DFT results

r2SCAN ΔSCF on r2SCAN+rVV10 geometries run on bare m-HfO2(001) surface, Ge atom (bonded to 4 H) of intact adsorbed GeH4, surface coverage 0.95 nm⁻² (remark: not checked against measurements; the surface is metastable, as it has a lower form; a 3p hole stands in for the 3d one; at best metastable, as a reacted form is lower) finished: E_B(Ge 3d5/2) − E_B(Ge 3d5/2 of Ge bonded to 4 H in gas-phase GeH4) = -0.16 eV, ΔBE_initial(Ge 3d5/2) vs. Ge bonded to 4 H in GeH4(g) = 1.31 eV, final-state term of ΔBE(Ge 3d5/2) vs. gas-phase GeH4 (reference Ge bonded to 4 H) = -1.47 eV
RPBE ΔSCF on r2SCAN+rVV10 geometries run on bare cubic TaN(100), distorted, Ge atom (in Cl2Ge; bonded to 2 Cl, and to Ta of the surface) of reacted GeCl4 (split into Cl2Ge (on Ta) and 2 × Cl (on Ta)), coverage 0.65 per nm² (remark: not checked against measurements; the thin slab distorts; the surface is metastable, as it has a lower form; the slab is probably too thin, so it may be 0.4 eV off; a 3p hole stands in for the 3d one; other products may be lower) finished: work-function-corrected Ge 3d5/2 binding energy shift vs. Ge with 4 bonded Cl neighbours in GeCl4 vapour (Φ of the adsorbate-free surface added) = -6.46 eV